Simulation summary

Calculations on Fe7Co (No. 229) with r2SCAN meta-GGA yield a maximum local magnetic moment of 2.82 μB, a magnetic polarization J of 2.55 T, a magnitude of the spin polarisation of the Fermi-level density of states of 64.2 % and an energy of the lowest non-ferromagnetic order relative to the ferromagnetic state of 181 meV per magnetic atom. Calculations on AgCdGaS3 (No. 8) with r2SCAN+rVV10 yield a ρ of 4.75 g/cm3, a decomposition energy ΔEd (compound minus competing phases) of 30 meV/atom and an atomization energy per atom of 3.44 eV/atom. Calculations on LiSn(PO4)(OH) (No. 2) with r2SCAN meta-GGA yield a shear modulus μ of 29 GPa and a modulus of elasticity in tension of 76 GPa. With r2SCAN meta-GGA, we obtain for YNiAl (No. 189) a formation energy per atom of -0.59 eV/atom. With the relaxation of a second structure type (r2SCAN), we obtain for CoPdP (No. 129) a computed Eg^KS(half-Heusler) − Eg^KS(initial phase) of 0.00 eV and a ΔV/V_initial (initial phase → half-Heusler) of 8.4 %. With G₀W₀@r2SCAN (with r2SCAN's spin-orbit coupling added), we obtain for Cs2LiAlF6 (No. 164) a computed Eg^dir (G0W0+SOC) of 11.93 eV and a smallest vertical gap minus band gap by single-shot GW including spin-orbit effects of 0.00 eV. With r2SCAN meta-GGA, we obtain for BeAl2S4 (No. 121) a computed electronic band gap of 3.44 eV. Calculations on half-Heusler ThRhSb with r2SCAN+rVV10 yield a bulk modulus of 124 GPa. Calculations on K2PdF5 (P4/mmm) (double counting: following, kelvin: 600) with PBEsol+DMFT at 600 K yield a minimum of the magnetic-ion character at the VBM and at the CBM (DMFT, 0 if gapless or if the gap is set by a wide band) of 70 %. With HSE06 hybrid DFT, we obtain for CuV5O12 (C2) a computed smallest direct gap of 1.39 eV, a ρ of 3.49 g/cm3 and a decomposition energy ΔEd (compound minus competing phases) of 34 meV/atom. With r2SCAN meta-GGA, we obtain for Na2P2S6 (P21/m) an atomic volume of 24.1 Å³ per atom. Calculations on NbVCr (Imma) with r2SCAN meta-GGA yield a computed electronic band gap of 0.00 eV.